Computed values

Within r2SCAN+rVV10//rev-vdW-DF2, the reaction NiCl2* → NiCl* + Cl* on Si-terminated NiSi2(111) precovered with 6.1 I per nm² (1.15 nm² cell) (remark: this method puts whole depositions too far uphill; a bond is so stretched that an adsorbate may be little more than its pieces; an adsorbed state may be short-lived) is found to have a reaction energy (each species adsorbed separately) of -0.41 eV.

Within PBE0-D3(BJ)//ωB97X-D3(BJ), the gas-phase ligand exchange ReF6 + AlCl3 → ReClF5 + AlCl2F (remark: not checked against measurements; strong spin-orbit coupling is left out) is found to have a transition-state enthalpy at 298 K (relative to the separated reactants, doublet path, step 1 of 2) of -1.5 kJ/mol.

N on O's site next to N on O's site in cubic Y2O3 (space group Ia-3) (charge +2, spin 1, about C2 symmetry) was studied in HSE06 (remark: such values missed their lab check; not corrected for spin contamination; values under 150 MHz may be the supercell's), where its zero-field splitting D (spin-spin part only) equals 21122 MHz and its size of the zero-field splitting E (spin-spin part only) equals 121 MHz.

The etch step (*O)3Si(OH) + H2O(g) + H2O(g) → (*O)2Si(OH)2 + *OH + H2O(g) (H2O breaking the Si-O back bond, with a second H2O as the proton's relay) on amorphous SiO2 terminated with free OH groups at 1.4 per nm² (Si site, reactant r(Si-O) = 1.62, 1.64, 1.64, 1.66 Å, rupture of the 1.66 Å bond, A_cell = 1.45 nm²) was studied in HSE06-D3(BJ)//r2SCAN+rVV10 (remark: r2SCAN+rVV10 missed its lab check on barriers; a higher saddle may lie on the way; one patch of a glass that a learned potential made; one site of one small amorphous model; the barrier may be largely the molecule's release from another site; the surface is metastable, as it has a lower form), where its activation barrier (from the adsorbed state) equals 1.57 eV, its transition-state energy (relative to the separated reactants) equals -0.29 eV and its reverse barrier (from the adsorbed products) equals 2.05 eV.

A Zn–Cl defect pair (ZnAl–ClO) in sapphire (aluminum oxide) (charge +1, spin 1/2, about C1 symmetry, nucleus: Al with 5 O at 1.78 to 2.03 Å and 1 Cl at 2.25 Å, 2.03 Å from the atom with the most spin) was studied in r2SCAN on HSE06 geometries (remark: the sign means little, as η is near 1), where its quadrupole coupling eQVzz/h of ²⁷Al equals 4.77 MHz.

MoF6→H2→NH3 thermal ALD of Mo2N on Mo/N-terminated β-Mo2N (001) (doses: 10 Pa for 2 s then 100 Pa for 10 s then 100 Pa for 10 s, with 5 s purges) was studied in a mean-field microkinetic model on RPBE//rev-vdW-DF2 (worse than guessing on published processes) (remark: this model missed its lab check; the model lacks some of a nitride's states, so a lack of growth may be false; saturation is unsure, as dense layers rebuild the surface; no growth of Mo2N; that may be false, as this functional puts deposition too far uphill), where its net Mo growth per cycle (100 °C) equals 0.00 atoms/nm², its net N growth per cycle (100 °C) equals 0.00 atoms/nm², its net Mo growth per cycle (200 °C) equals 0.00 atoms/nm² and its net N growth per cycle (200 °C) equals 0.00 atoms/nm².

Within HSE06 on r2SCAN+rVV10 geometries, an antiparallel CdCl2/HfSe2 heterobilayer with AbC BaC stacking (CdCl2 on top) (registry given bottom first, anions in caps, strained to a shared lattice constant a) (remark: not checked against measurements) is found to have a valence band maximum relative to the vacuum above (at Γ) of -6.117 eV, a share of the valence band maximum on layer 1 from the bottom of 100 %, a share of the valence band maximum on layer 2 from the bottom of 0.00 %, a conduction band minimum relative to the vacuum above (at M) of -4.758 eV, a share of the conduction band minimum on layer 1 from the bottom of 100 % and a share of the conduction band minimum on layer 2 from the bottom of 0.00 %.

Within RPBE//r2SCAN+rVV10, the reaction Ni(NH3)* + NH3(g) → Ni(NH3)2* at a top Ni atom (originally bonded to 5 F) on (110) NiF2 (1.20 nm^2 surface supercell) (remark: not checked against measurements) is found to have a reaction energy of the ligand's uptake of 0.01 eV.